According to r2SCAN, LuSCl [P2_1/c] has a volumetric mass density of 5.77 g/cm3, an energy relative to competing phases of 46 meV per atom and a cohesive energy of 5.26 eV per atom. According to rev-vdW-DF2, DyI3 [C2/m] has a volumetric mass density of 5.36 g/cm3 and an energy relative to competing phases of -191 meV per atom. According to r2SCAN, NbVSi [Pnma] has a volumetric mass density of 6.50 g/cm3, a cohesive energy of 5.97 eV per atom and a density of states at the Fermi energy of 0.383 per eV per atom. According to r2SCAN, RbCo2O6 [Fd-3m] has a volumetric mass density of 4.61 g/cm3, an energy relative to competing phases of 275 meV per atom, a cohesive energy of 3.89 eV per atom and a density of states at the Fermi energy of 0.58 per eV per atom. At the PBE level, YAl [Cmcm] shows a volumetric mass density of 3.88 g/cm3, an energy relative to competing phases of 19 meV per atom, a cohesive energy of 4.23 eV per atom and a density of states at the Fermi energy of 0.99 per eV per atom. In experiments on it, the density is 3.921 g/cm³ (X-ray density). According to r2SCAN, MgTa2S6 [C2/m] has a volumetric mass density of 5.85 g/cm3 and a cohesive energy of 5.06 eV per atom. According to r2SCAN, Fe2VSi [Fm-3m] has a volumetric mass density of 7.11 g/cm3, an energy relative to competing phases of -32 meV per atom, a cohesive energy of 5.03 eV per atom and a density of states at the Fermi energy of 0.36 per eV per atom. According to r2SCAN, SrIr2Ge2 [I4/mmm] has a volumetric mass density of 10.77 g/cm3, an energy relative to competing phases of -108 meV per atom, a cohesive energy of 5.48 eV per atom and a density of states at the Fermi energy of 0.23 per eV per atom.